Q: What does r²SCAN give for a (0001)-oriented surface of Tl2Ti3B4 (P-3m1)?
A: The specific surface energy is 0.15 J/m^2.

Task: estimate the r²SCAN result for a (0001)-oriented surface of Ta4PdS8 (P63/mmc) (slab: large).
Answer: r2SCAN-calculated fluorine adsorption energy ΔE_F 0.68 eV

Q: What does HSE give for ordered LiSrSb0.75As0.25 (Pmc21)?
A: The calculated E_g (direct) is 1.35 eV and the calculated band-gap energy (incl. SOC) is 1.20 eV.

Task: estimate the HSE result for α-cristobalite GeO2 (P41212).
Answer: net spin moment 0.00 μB/atom